Computed values

r²SCAN run on Σ57 (871)[-111] symmetric tilt grain boundary in fcc Al (remark: not checked against measurements; may depend on the cell's size) finished: work of separation to the crystal's plain, relaxed faces = 1.78 J/m²
scalar-relativistic r2SCAN run on isolated neutral Cd–Hg atom pair, lowest electronic state found, relative to the separate atoms (remark: not checked against measurements) finished: interaction energy (0.4 Å apart) = 8444.6 eV, interaction energy (0.45 Å apart) = 5892.0 eV, interaction energy (0.5 Å apart) = 4248.8 eV, interaction energy (0.6 Å apart) = 2371.0 eV, interaction energy (0.7 Å apart) = 1370.9 eV, interaction energy (0.8 Å apart) = 814.1 eV
LAK on r2SCAN geometries run on a-In2O3, In atom (bonded to 5 O; to 6 O without the defect; 3.08 Å from the defect) at an O vacancy holding two H (charge 0; as two H on metals; the missing O was bonded to 4 In; nearest metals In at 2.0 Å, In at 2.1 Å, In at 2.9 Å, In at 3.2 Å and In at 3.6 Å) (remark: such values missed their lab check, which had only other elements; a learned potential made the glass; the structure isn't a minimum in HSE06) finished: quadrupole coupling C_Q of ¹¹⁵In = -215 MHz
PBEsol with a finer k-mesh on r2SCAN+rVV10 geometries run on ferroelectric o-phase (Pca21) Hf0.5Zr0.5O2 (001) layer between two grounded Ti-terminated TiN (111) contacts, 8 cation planes thick, ordered alloy, rock-salt TiN strained to fit the film, abrupt single-domain model, polarization counted from cubic fluorite, with Ti in place of all the outermost cations at its top interface, at the bottom electrode (remark: the same calculation in r2SCAN+rVV10 missed its lab check; sensitive to spin; includes any change in the interface's bonding) finished: change in the electron barrier on polarization switching (pointing away from the electrode minus toward it) = 0.34 eV
rev-vdW-DF2 run on α-cristobalite SiO2(101) surface with 4.9 single silanol groups per nm², band of the wag of NH2 bonded to Mo (mixed with the Mo-N stretch of NH2 bonded to Mo; one mode per cell) at the reacting site after the step O-MoCl4* + NH3 → O-MoCl3(NH2)* + HCl (earlier: MoCl5 binds at O-H and loses Cl as HCl), 1.6 nm² cell (remark: such values missed their lab check in r2SCAN+rVV10; the product may have lower forms; less sure, as it couples to atoms that were held) finished: harmonic wavenumber = 705 cm-1
HSE06 on r2SCAN geometries run on melt-quenched amorphous InGaZnO4 (quench rate 3 K/ps), O atom (bonded to 2 In, 1 Ga and 1 Zn; 2.70 Å from the defect) at interstitial H (charge -1; as H on metal; nearest metals Ga at 1.7 Å, Zn at 1.8 Å, Ga at 2.5 Å, In at 2.9 Å and In at 3.2 Å) (remark: such values missed their lab check; a learned potential made the glass; usually not the lowest form at this charge) finished: quadrupole coupling C_Q of ¹⁷O = 1.99 MHz
RPBE on PBEsol geometries run on Mo (Im-3m), interstitial oxygen atom at the 71° 1/2⟨111⟩ dislocation (mixed character), Burgers vector 1/2⟨111⟩, line along ⟨111⟩, glide plane (110), one defect per 8.1 Å of line (remark: the same calculation in r2SCAN missed its lab check in other metals) finished: binding energy to the dislocation (positive if they attract) = 2.11 eV
r2SCAN+rVV10 run on a free-standing (101) film of 6 cation layers cut from rutile (P42/mnm) TiO2, 2×1 cell, with 2 × (O replaced by 2 F) on each face per 50 Å² cell (remark: not checked against measurements) finished: surface energy (mean of both faces, relative to the crystal and free HF and H2O at 0 K) = 0.10 J/m², energy change from the bare film (per O replaced by 2 F, taking up HF and giving off H2O, negative if favorable) = -2.132 eV, magnitude of the difference between its faces' vacuum levels = 0.00 eV, change in ionisation energy from the bare film (from the bulk band edge, mean of both faces) = 1.29 eV
r2SCAN ΔSCF on r2SCAN+rVV10 geometries run on amorphous Al2O3 surface with F at an areal density of 7.2 atoms/nm², C atom (in C2H6In; bonded to 3 H and In; one of 2 alike) of reacted InMe3 (split into C2H6In (on F) and CH3 (on Al)), coverage 0.90 per nm² (remark: its lab check passed, but had no case like this; one small patch, and a learned potential made the glass; the surface is metastable, as it has a lower form; other products may be lower) finished: core-level C 1s binding energy (from the vacuum level of the adsorbate-free surface, calibrated to one measured line) = 291.00 eV
RPBE//rev-vdW-DF2 run on surface reaction IrCl(CO)(a) → IrCl(a) + CO(a) over Si-terminated IrSi(011) (axes b < a < c) finished: activation barrier from the adsorbed reactant = 0.84 eV
r2SCAN+rVV10//rev-vdW-DF2 run on Hf(HI)(NH)I3 on Hf/N-terminated HfN(100) (remark: the same calculation in rev-vdW-DF2 missed its lab check; the program warned about an electronic state; some starts fell apart, so it may be short-lived) finished: formation energy (against Hf(s), HI(g), NH3(g) and H2(g)) = -10.47 eV
ωB97X-D3(BJ) run on gas-phase proton-transfer reaction SiH3N(CH3)2 + N2H4 → SiH3NHNH2 + HN(CH3)2 finished: Si-N distance (reacting bond in the first reactant) = 1.72 Å, Si-N Mayer bond order (reacting bond in the first reactant) = 1.11, Hirshfeld charge on the Si in the first reactant = 0.34 e, H-N distance (reacting bond in the second reactant) = 1.02 Å, H-N Mayer bond order (reacting bond in the second reactant) = 0.99
ωB97M(2)//PBE0-D3(BJ) run on gas-phase reaction Si(tBu)F3 → SiHF3 + Me2C=CH2 (remark: not checked against measurements) finished: reaction enthalpy at 298 K = 118.4 kJ/mol
PBEsol on HSE06 geometries run on Si-I, Fe_i, charge 0, spin 1, about Td symmetry, nucleus: Si with 4 Si at 2.34 to 2.38 Å and 1 Fe at 2.40 Å, 2.4 Å from the atom with the most spin, mean of 4 alike (remark: the isotropic part lacks core polarization) finished: isotropic ²⁹Si hyperfine coupling a = 3.70 MHz, axial ²⁹Si hyperfine coupling b (A∥ = a + 2b) = 2.20 MHz
B2GP-PLYP-D3(BJ)//ωB97X-D3(BJ) run on BeBr + Br channel of gas-phase BeBr2 dissociation (remark: not checked against measurements) finished: bond dissociation energy at 0 K = 4.72 eV
CCSD(T)//ωB97X-D3(BJ) run on electron ionization of gaseous CH3CO with neutral loss of CO to leave CH3⁺ and 2 free electrons, parent molecule: acetyl radical (remark: not checked against measurements) finished: thermochemical threshold energy at 0 K = 10.17 eV